{"compound": "gaseous ReO3(NH2)", "system": "name: amidotrioxorhenium", "method": "ωB97X-D3(BJ)", "Re-O distance (center to ligand) [Å]": 1.692, "Re-N distance [Å]": 1.915, "smallest N-Re-O angle [degrees]": 107, "largest N-Re-O angle [degrees]": 111, "smallest O-Re-O angle [degrees]": 110, "largest O-Re-O angle [degrees]": 113}